{"compound": "NpS", "space_group": "Fm-3m", "method": "r²SCAN", "mean atoms-in-molecules (AIM) basin volume for Np [Å3]": 21.5, "mean atoms-in-molecules (AIM) basin volume for S [Å3]": 23.9}
{"compound": "K2SrNi(NO2)6", "space_group": "#202", "method": "r2SCAN+U shifted to the HSE06 gap", "n(0)": 1.67, "electronic part of the relative permittivity (ε_el)": 2.80, "index of refraction at 589 nm": 1.70, "V_d": 32, "absorption threshold for vertical transitions at α = 1 μm⁻¹ [eV]": 3.90, "calculated onset energy in excess of the band gap E_g [eV]": 0.11}
{"compound": "SrAs2P", "space_group": "#12", "method": "HSE06", "calculated band-gap energy [eV]": 0.13}
{"compound": "Mg3NiPd2", "space_group": "P4/mmm", "method": "r²SCAN", "number of electrons in occupied 3d states per Ni atom": 9.1, "barycentre of the filled part of the Ni 3d band referenced to the Fermi energy [eV]": -1.68, "number of electrons in occupied 4d states per Pd atom": 9.6, "barycentre of the filled part of the Pd 4d band referenced to the Fermi energy [eV]": -3.33}
{"compound": "Sc2FeAl3", "space_group": "R-3m", "method": "r²SCAN", "imaginary part of the interband dielectric function at 0.5 eV": 46, "imaginary part of the interband dielectric function at 0.75 eV": 31, "imaginary part of the interband dielectric function at 1 eV": 21, "imaginary part of the interband dielectric function at 1.25 eV": 20, "imaginary part of the interband dielectric function at 1.5 eV": 22, "imaginary part of the interband dielectric function at 2 eV": 16}
{"compound": "CuFeCr2O7", "space_group": "#1", "method": "r2SCAN+U", "effective density of states in the valence band at 300 K [cm⁻³]": 5.7e+19, "ΔE to next VB (same spin) [eV]": 0.35, "splitting between the highest spin-up and highest spin-down valence states [eV]": 0.85}
{"compound": "NaAgCdF4", "space_group": "#74", "method": "r²SCAN", "principal EFG component V_zz at the Cd site [×10²¹ V/m²]": -6.68, "EFG asymmetry (Cd)": 0.99}
{"compound": "Hf2ZrIrCu2Al3", "space_group": "#38", "method": "r²SCAN", "magnitude of the Zr quadrupole coupling constant [MHz]": 22.2, "highest Zr NQR frequency [MHz]": 6.67, "principal EFG component V_zz at the Cu site [×10²¹ V/m²]": -2.91, "EFG asymmetry (Cu)": 0.28, "magnitude of the Cu quadrupole coupling constant [MHz]": 15.5, "highest Cu NQR frequency [MHz]": 7.83}
{"compound": "Hf3Zr3IrBi2", "space_group": "#189", "method": "r²SCAN", "calculated band-gap energy [eV]": 0.00}
{"compound": "KFeSe2", "space_group": "#15", "method": "r2SCAN+rVV10 shifted to the HSE06 gap", "calculated onset energy in excess of the band gap E_g [eV]": 0.23, "absorption threshold for vertical transitions at α = 10 μm⁻¹ [eV]": 2.56, "α at 589 nm (direct transitions only) [per μm]": 0.00, "ideal solar cell efficiency for a 0.5 μm thick absorber with direct absorption only [%]": 15.9}
{"compound": "Pd5Au5Al2", "space_group": "#12", "method": "r²SCAN", "imaginary part of the interband dielectric function at 0.5 eV": 85, "imaginary part of the interband dielectric function at 0.75 eV": 36, "imaginary part of the interband dielectric function at 1 eV": 28, "imaginary part of the interband dielectric function at 1.25 eV": 21, "imaginary part of the interband dielectric function at 1.5 eV": 17, "imaginary part of the interband dielectric function at 2 eV": 13}
{"compound": "Ca2NiCu3Ga4", "space_group": "#115", "method": "r²SCAN", "reflectivity for light of wavelength 450 nm [%]": 66, "reflectivity for light of wavelength 550 nm [%]": 68, "reflectivity for light of wavelength 633 nm [%]": 70, "reflectivity for light of wavelength 650 nm [%]": 70}
{"compound": "Cs2Ag2PaTe4", "space_group": "#12", "method": "r2SCAN+rVV10", "electron effective mass along a direction 14° from [001] [mₑ]": 3.5, "effective mass of electrons along the crystallographic b axis [mₑ]": 4.8, "m_e* at 14° from the (100) plane normal [mₑ]": 23}
{"compound": "CsRb3Ag2Sb2", "space_group": "#6", "method": "HSE06", "calculated band-gap energy [eV]": 1.70}
{"compound": "Tl5PaS5", "space_group": "#12", "method": "r2SCAN with spin–orbit coupling", "spin splitting of the valence band [meV]": 0.00, "valence-band spin-splitting coefficient α [eV Å]": 0.00, "CB spin splitting [meV]": 0.00, "conduction-band spin-splitting coefficient α [eV Å]": 0.00}
{"compound": "Sc4Ni2ZnGa", "space_group": "#166", "method": "r²SCAN", "reflectivity for light of wavelength 450 nm [%]": 50, "reflectivity for light of wavelength 550 nm [%]": 37, "reflectivity for light of wavelength 633 nm [%]": 34, "reflectivity for light of wavelength 650 nm [%]": 34}
{"compound": "ScMg2Co", "space_group": "P4mm", "method": "r²SCAN", "formation energy from the elements [eV atom⁻¹]": -0.07}
{"compound": "KSbO3-type KBiO3", "method": "r²SCAN", "number of electrons in occupied 3p states per K atom": 6.0, "DOS-weighted average of E − E_VBM over occupied K 3p states [eV]": -11.45, "number of electrons in occupied 6s states per Bi atom": 1.0, "DOS-weighted average of E − E_VBM over occupied Bi 6s states [eV]": -8.37, "number of electrons in occupied 6p states per Bi atom": 1.1, "DOS-weighted average of E − E_VBM over occupied Bi 6p states [eV]": -3.44}
{"compound": "Sc4As2SeS", "space_group": "#10", "method": "r²SCAN", "σ_abs/V for a small spherical nanoparticle in water at λ = 400–700 nm [μm²/μm³]": 13, "σ_abs/V for a small spherical nanoparticle in water at λ = 700–1350 nm [μm²/μm³]": 18}
{"compound": "Co8O2(AsO6)(AsO4)2", "space_group": "#12", "method": "r2SCAN+U", "minimum As–O interatomic distance [Å]": 1.69, "minimum Co–O interatomic distance [Å]": 2.04}
{"compound": "Ti6SiSb2", "space_group": "#189", "method": "r²SCAN", "number of electrons in occupied 5p states per Sb atom": 3.8, "barycentre of the filled part of the Sb 5p band referenced to the Fermi energy [eV]": -4.00}
{"compound": "CuGaTeSe", "space_group": "I212121", "method": "r2SCAN+rVV10", "B_0 [GPa]": 64}
{"compound": "CaLa2Ag3", "space_group": "P4/mmm", "method": "r²SCAN", "mean net atomic charge of Ca from Bader analysis [e]": 1.34, "mean net atomic charge of La from Bader analysis [e]": 1.31, "mean net atomic charge of Ag from Bader analysis [e]": -1.32}
{"compound": "ZrVP", "space_group": "#62", "method": "r²SCAN", "intraband plasma frequency [eV]": 2.71, "rms electron group velocity at E_F [×10⁵ m/s]": 3.14, "ρλ [×10⁻¹⁶ Ω m²]": 22.5, "plasma frequency along the direction where it is lowest [eV]": 2.50, "largest principal plasma frequency [eV]": 2.84, "resistivity × MFP along the best axis [×10⁻¹⁶ Ω m²]": 20.0}